First-principles data

Calculations on LaNbO4 (I41/amd) with r²SCAN yield a m_e* of 1.11 m_0.
Calculations on NaInHfF6 (P312, trigonal) (+3% equibiaxial strain in (10-10)) with WC yield a m_e* of 0.75 m_0.
With HSE06+D3(BJ), we obtain for XeC2O4F2 (C2/m, monoclinic) (under biaxial strain of -4.5% in the (100) plane, other dimensions fixed) a m_e* of 2.03 m_0.
With PBEsol, we obtain for Gd2Sn2O7 (C2/m) a m_e* of 0.44 m_0.
As measured, unstrained SnS (Pnma) has an electron mass of 0.45 m_e (density-of-states, approximate). Calculations on alpha-SnS (Pnma) (-1.6% biaxial strain in the (001) plane) with r²SCAN yield a m_e* of 0.31 m_0.
Calculations on Ca2LaNbO6 (C2/m, monoclinic) with HSE06 yield a m_e* of 0.82 m_0.
Calculations on LiLuNiSi (F-43m, cubic) with HSE06 yield a m_e* of 0.47 m_0.
With r²SCAN, we obtain for Cs2NaMnClF5 (I4mm) (remark: doubtful) a m_e* of 5.57 m_0.